Simulation summary

Crystal  Symmetry  Case  Method  Remark  Result
Sr2LaWO6  #12  under biaxial strain of +1% in the (001) plane, other dimensions fixed  AM05  -  DOS near E_F (about ±0.2 eV) 0.420 states/eV per atom
In4AlN3As2  #8  -  r2SCAN+SOC  -  DOS near E_F (about ±0.2 eV) 0.063 states/eV per atom
VCoGe2  #129  -  MS1  -  DOS near E_F (about ±0.2 eV) 0.648 states/eV per atom
Mn2Fe2Pd3  #44  +4.5% shear, axes [100] and [010]  HSE  -  DOS near E_F (about ±0.2 eV) 0.297 states/eV per atom; spin polarization near the Fermi level -30.88 %; maximum local spin moment 3.872 μ_B
Mo2IrPt5  #38  -  GGA-PBEsol  -  DOS near E_F (about ±0.2 eV) 0.841 states/eV per atom
W2MoCo3  Pmm2  at 6 GPa  rev-vdW-DF2  -  DOS near E_F (about ±0.2 eV) 1.137 states/eV per atom
HfFe4Pt  #216  parallel (FM) spin order  BEEF-vdW  -  DOS near E_F (about ±0.2 eV) 0.935 states/eV per atom; spin polarization near the Fermi level -34.93 %; maximum local spin moment 2.215 μ_B
L12 TiPt3  -  uniaxially strained by +1% along [001], zero transverse strain  HSE  doubtful  DOS near E_F (about ±0.2 eV) 0.219 states/eV per atom; mean Fermi velocity ⟨v_F⟩ 3.538 10⁵ m/s